## bare Mo(110), reaction MoOF4 → MoOF4* (between the inhibitors) at a full inhibitor layer of butanethiol (bound by BuSH → C4H9S* + ½ H2; 5.9 per nm²), less one molecule per cell,, 1.54 nm² cell
r2SCAN+rVV10 results
remark: not checked against measurements; the adsorbed precursor is ionized, so this holds only at about one per cell; the inhibitors move aside, over an unknown barrier; the top may be a constrained point on the way into the layer
activation barrier (from the adsorbed state): 0.31 eV

## AlN:Sc (41.7 cat%), layered hexagonal structure with the layers fixed flat, -2% biaxial strain relative to the wurtzite phase's (0001) plane, one Al28Sc20N48 SQS cell
GGA-PBEsol results
remark: not checked against measurements
energy relative to the wurtzite film: 254.5 meV per formula unit

## hydroxylated m-HfO2(-111) with terminal and bridging OH coverages of 2.3 and 2.3 nm⁻², C atom (bonded to H and 2 C) of intact adsorbed acetylacetone (enol), surface coverage 0.76 nm⁻²
HSE06 ΔSCF on r2SCAN+rVV10 geometries results
remark: not checked against measurements; at best metastable, as a reacted form is lower; a bond of the surface opens
core-level C 1s binding-energy shift (relative to C bonded to H and 2 C in gaseous Hacac): -1.30 eV

## a-In2O3, In atom (bonded to 5 O at 2.11 to 2.17 Å), quenched sample no. 4, free of defects
r²SCAN results
remark: such values missed their lab check, which had only other elements; a learned potential made the glass
quadrupole coupling C_Q of ¹¹⁵In: 279 MHz
field-gradient asymmetry η: 0.09

## gaseous TiCl2Br, name: bromodichlorotitanium
binary-encounter-Bethe (BEB) theory on Hartree-Fock orbitals with an ωB97M-V threshold results
remark: not checked against measurements; its ionization threshold is unsure; Hartree-Fock's electronic state may differ from DFT's
peak total electron-impact ionization cross section: 13.2 Å²
electron energy at the peak of the ionization cross section: 68 eV

## amorphous InGaZnO4 of low density (5.24 g/cm³), In atom (with a share of the trapped electrons; neighbours O at 2.12, 2.12, 2.16 and 2.50 Å; nearest metal Zn at 2.69 Å; 1.7 Å from the defect) at an O vacancy holding one H (charge -1; as H on metal; the missing O was bonded to 2 In and 2 Zn; nearest metals In at 1.7 Å, Zn at 1.8 Å, In at 2.1 Å, Zn at 2.3 Å and Ga at 3.4 Å)
HSE06 ΔSCF on r2SCAN geometries results
remark: not checked against measurements; a learned potential made the glass; it may ionize in a larger cell; metals trap two of the electrons, and in HSE06 such forms are almost never as stable as charge +1; without the cell's charged background, about 0.2 eV higher per unit of positive charge
core-level In 3d binding-energy shift (relative to its element's mean in the defect-free film): -0.83 eV

## hydroxylated α-Al2O3(0001), with 15.3 bridging OH per nm², Ga atom (bonded to 3 C, and to O of the surface) of intact adsorbed GaMe3, coverage 0.73 per nm²
r2SCAN+rVV10 results
shortest bond length Ga-C: 1.99 Å
longest bond length Ga-C: 2.00 Å
bond length Ga-O (to the surface): 2.11 Å
height above the adsorbate-free surface's top heavy atom: 2.2 Å

## Si occupying Co sites at the coincidence-lattice interface of B20-structured CoSi(001) against N-terminated TiN(111), interface supercell with 6:15 surface cells, twist 0°, TiN strain components 1.5% and -2.4%, 1 antisite atom per 1.15 nm²
r²SCAN results
remark: not checked against measurements; an idealized interface, with no sites tried inside the TiN; may not be fully relaxed; the host has moments that may be an artifact; the interface was relaxed in a higher electronic state
free-surface segregation energy from a substitutional site in bulk CoSi (negative if bound) (antisite atom on the CoSi fracture surface): -2.48 eV

## dissociation of adsorbed SiHF into adsorbed SiF and H on the Si/Ti-terminated Ti5Si3(0001) surface
r2SCAN+rVV10//rev-vdW-DF2 results
remark: the same calculation in rev-vdW-DF2 missed its lab check; run without spin, with rev-vdW-DF2's change with spin added; the program warned about an electronic state; the barrier may be too low, as DFT didn't follow the whole path
activation barrier from the adsorbed reactant: 0.81 eV

## P63mc 4H-SiC with 6.25% Ga occupancy of the C sublattice (3.0×10²¹ cm⁻³), charge-neutral periodic doping, hexagonal site bonded to 4 silicon atoms, cell fixed to the undoped r2SCAN lattice, dopant site symmetry 3m, no spin-orbit interaction
LAK on r2SCAN geometries results
remark: not checked against measurements; another form is close in energy, and other methods may prefer it; the valence band edge is ill-defined
calculated mean energy of the lowest minority-spin impurity band in the gap (above the valence band edge): 0.17 eV
calculated bottom of the lowest minority-spin impurity band in the gap (above the valence band edge): -0.55 eV
calculated top of the lowest minority-spin impurity band in the gap (above the valence band edge): 0.81 eV
filling of the lowest minority-spin impurity band in the gap: 100 %
share on Ga of the lowest minority-spin impurity band in the gap: 29 %
share on Ga's neighbors of the lowest minority-spin impurity band in the gap: 31 %

## additional rhodium atom in the amorphous W2C matrix, initial guess: largest voids, structure relaxed, mean across sites
r²SCAN results
remark: this method missed its lab check; a learned potential made the glass; the glass settled further at some sites; other atoms move most in some hops; single hops understate the barrier to diffusion
barrier of the easiest single hop: 2.23 eV
solution energy at the easiest hop's saddle (against bulk Rh): 2.61 eV

## H-terminated Si(100)-(2×1) (one H per dimer atom) after addition of 3.4 HCl per nm², recoil ejection of SiCl3 from the surface, SiCl3 with 1 Si-Si bond to the surface given 4.373 eV of translational energy straight out along the normal, its Si starting 1.19 Å under the highest atom, single run in a 1.18 nm² cell at 0 K
r2SCAN molecular dynamics results
gain in potential energy (at 20.59 fs): 0.51 eV
gain in potential energy (at 44.79 fs): 1.31 eV
gain in potential energy (at 73.39 fs): 2.33 eV
gain in potential energy (at 112.99 fs): 3.37 eV
gain in potential energy (at 189.99 fs): 3.25 eV

## 2H-MoSe2 (space group #194), interstitial ruthenium
r2SCAN+rVV10 with HSE06 band edges results
remark: a lower state may be missing; less sure for a partly filled d or f shell; a charge may not be stable
transition level above valence band (+2/+1): 0.43 eV
transition level below conduction band (+2/+1): 0.96 eV
transition level above valence band (+1/0): 0.49 eV
transition level below conduction band (+1/0): 0.90 eV
transition level above valence band (-1/-2): 1.13 eV
transition level below conduction band (-1/-2): 0.26 eV

## reaction Ru(C2H5)Cp(CO)2(g) + 2 H2(g) → Ru(s) + 7/2 C2H4(g) + 2 CO(g)
ωB97M-V with measured sublimation enthalpies results
remark: this method missed its lab check
reaction enthalpy at 298 K: 1.38 eV

## one Sc atom on free-standing pristine monolayer 1T-TiS2
HSE06+rVV10 on r2SCAN+rVV10 geometries results
remark: not checked against measurements
barrier to pass through the sheet from where it lands: 2.46 eV

## gaseous GeCpCl3, name: trichloro(cyclopentadienyl)germane
ωB97M-V//ωB97X-D3(BJ) results
remark: not checked against measurements
vertical ionization energy: 8.89 eV
adiabatic ionization energy: 8.53 eV
vertical electron affinity: 0.19 eV
adiabatic electron affinity: 1.46 eV
anion vertical detachment energy: 3.15 eV

## a-TiO2 slab with 4.1 surface OH per nm², reaction O-H* + HfCl4 → O-HfCl3* + HCl, 1.46 nm² surface unit cell
r2SCAN+rVV10 results
remark: this method missed its lab check on barriers; one patch of a glass that a learned potential made
activation barrier (from the adsorbed state): 0.64 eV
transition-state energy (relative to the separated reactants): -1.47 eV

## a-SiO2 slab with 4.1 surface OH per nm², reaction [CHO2]* + Hf(NMe2)4 → NMe2* + [CHO2]Hf(NMe2)3 (Hf(NMe2)4 = tetrakis(dimethylamido)hafnium) at a full inhibitor layer of HCOOH (bound by HCOOH + OH* → CHO2* + H2O; 4.1 per nm²), less one molecule per cell,, 1.45 nm² surface unit cell
ωB97M-V//r2SCAN+rVV10 results
remark: not checked against measurements; a higher saddle may lie on the way; one patch of a glass that a learned potential made; the slab has a lower form
transition-state energy (relative to the separated reactants): -0.37 eV
activation barrier (from the adsorbed state): 0.81 eV

## gas-phase ion-pair formation e⁻ + Ta(NtBu)F2 → TaF2⁻ + NtBu⁺ (rearranged) + e⁻
PBE0-D3(BJ)//ωB97X-D3(BJ) results
remark: not checked against measurements; a ground state's spin is unsure
thermochemical threshold energy at 0 K: 10.53 eV

## formation of Al(N(CH3)2)(Cp)* and N(CH3)2* from Al(N(CH3)2)2(Cp)* on NiAl(110) terminated by both Al and Ni atoms
RPBE//rev-vdW-DF2 results
activation barrier from the adsorbed reactant: 0.53 eV
energy of the transition state relative to the gas-phase reactant: 0.15 eV

## β-Si3N4(0001) with surface densities of 6.0 nm⁻² for NH2 and 6.0 nm⁻² for NH, band of the antisymmetric N-C stretch of CH3 bonded to N (mixed with the skeletal bend at Hf bonded to five N; rock of CH3 bonded to N; 2 modes per cell) at the reacting site after the step N-H* + Hf(NMe2)4 → N-Hf(NMe2)3* + HNMe2, 1.5 nm² supercell
r2SCAN+rVV10 results
remark: such values missed their lab check in r2SCAN+rVV10; the product may have lower forms
harmonic wavenumber of the band's lowest mode: 1166 cm-1
harmonic wavenumber of the band's highest mode: 1173 cm-1

## gaseous FeMe, name: methyliron
CCSD(T)//ωB97X-D3(BJ) results
remark: not checked against measurements; spin-contaminated
vertical ionization energy: 7.04 eV
adiabatic ionization energy: 7.04 eV
vertical electron affinity: 0.84 eV
adiabatic electron affinity: 0.91 eV
anion vertical detachment energy: 0.98 eV

## clean Cu(111), surface Cu atom (bonded to 9 Cu, and to Si of the adsorbate; level with the adsorbate-free surface's top heavy atom; one of 3 alike) beside reacted SiI4 (split into ISi (on Cu) and 3 × I (on Cu)), surface coverage 1.14 nm⁻²
r2SCAN ΔSCF on r2SCAN+rVV10 geometries results
remark: its lab check passed, but had no case like this; other products may be lower
core-level Cu 2p3/2 binding energy (from the Fermi level, calibrated to one measured line): 933.08 eV
core-level Cu 2p3/2 binding-energy shift (relative to the substrate's own line): 0.28 eV
initial-state part of the Cu 2p3/2 shift (relative to the substrate's own line): 0.36 eV
final-state (screening) part of the Cu 2p3/2 shift (relative to the substrate's own line): -0.08 eV

## gas-phase dissociative ionization e⁻ + Cu(acac)(N2) → Cu(acac) + N2⁺ + 2 e⁻, acac: acetylacetonato
ωB97M-V//ωB97X-D3(BJ) results
remark: not checked against measurements
thermochemical threshold energy at 0 K: 16.59 eV

## amorphous In-Ga-Zn oxide (In:Ga:Zn = 1:2:1), Zn atom (neighbours O at 1.90, 1.96, 2.07 and 2.34 Å; nearest metal Ga at 3.04 Å; 2.32 Å from the defect) at an O vacancy (charge +1; the missing O was bonded to 1 In, 2 Ga and 1 Zn; nearest metals Ga at 1.8 Å, Zn at 2.3 Å, Ga at 2.4 Å, In at 2.5 Å and Ga at 3.6 Å)
LAK on r2SCAN geometries results
remark: not checked against measurements; a learned potential made the glass; the isotropic part lacks core polarization; this form is never the stable one in HSE06
isotropic ⁶⁷Zn hyperfine coupling: 17.3 MHz
principal ⁶⁷Zn hyperfine value (smallest in size): 14.4 MHz
principal ⁶⁷Zn hyperfine value (middle in size): 15.1 MHz
principal ⁶⁷Zn hyperfine value (largest in size): 22.2 MHz

## α-AlF3(11-20), reaction Al(hfac)* + F* + Hhfac(g) → Al(hfac)2* + HF(g) at a top Al atom (originally bonded to 5 F), 1.39 nm² cell
rev-vdW-DF2//r2SCAN+rVV10 results
remark: not checked against measurements; a state may be metastable
reaction energy of the ligand's uptake: -0.31 eV

## ZnSe (space group #216), twinned slab bounded by two (111) twin boundaries three interplanar spacings apart, for the two interfaces together
LDA on r2SCAN geometries results
step in an electron's potential energy across the fault (going towards the cation face): 0.001 eV

## gas-phase ion-pair formation e⁻ + SiCl(OEt) → SiCl⁻ + OEt⁺ (rearranged) + e⁻
B2GP-PLYP-D3(BJ)//ωB97X-D3(BJ) results
remark: not checked against measurements
thermochemical threshold energy at 0 K: 9.93 eV

## gas-phase dissociative electron attachment e⁻ + Ge(NMe2)4 → Ge(NMe2)3⁻ + NMe2
PBE0-D3(BJ)//ωB97X-D3(BJ) results
remark: not checked against measurements
thermochemical threshold energy at 0 K: 1.21 eV

## loss of one H atom from adsorbed IrH(PF3)4 to the Ir(111) surface, leaving Ir(PF3)4* and H*
harmonic transition-state theory on r2SCAN+rVV10//rev-vdW-DF2 results
remark: the same calculation in rev-vdW-DF2 missed its lab check on barriers; no saddle, as the path falls straight to the products; further bonds break past the saddle
log10 of the forward rate constant in s⁻¹ (200 °C): 13.0
log10 of the forward rate constant in s⁻¹ (300 °C): 12.9
log10 of the forward rate constant in s⁻¹ (400 °C): 12.7
log10 of the backward rate constant in s⁻¹ (300 °C, per site at unit coverages): -1.8
log10 of the reaction probability per collision from the gas (300 °C): 0.0

## C dangling-bond center (C occupying an outermost-layer Si site, three back bonds to C) near the interface in model 4 of SiO2 on the (0001) and (000-1) faces of 4H-SiC, 0.9 Å into the 4H-SiC from interface 1, the Si face, (0001), of 4H-SiC against SiO2, total charge 0, reaction: C-H + H2O → C-OH + H2
r²SCAN results
remark: one path at one site in one model; the products have a lower arrangement; not checked against measurements
reverse barrier: 1.73 eV
reaction energy (final less initial state): 2.95 eV

## gas-phase ligand-exchange reaction WF6 + Al(CH3)2Cl → WClF5 + Al(CH3)2F
ωB97X-D3(BJ) results
W-Cl distance (new bond in the first product): 2.26 Å
W-Cl Mayer bond order (new bond in the first product): 1.21
Hirshfeld charge on the W in the first product: 0.91 e
Al-F distance (new bond in the second product): 1.67 Å
Al-F Mayer bond order (new bond in the second product): 1.06
Hirshfeld charge on the Al in the second product: 0.65 e